Formula & Space group & Theory & Cell volume per atom [Å3/atom] \\
\hline
ordered CoSn$_{0.5}$Ge$_{0.5}$ & P2$_{1}$/c & r2SCAN meta-GGA & 15 \\
Fe$_{4}$Pt$_{2}$CuGa & I4/mmm & r2SCAN meta-GGA & 13 \\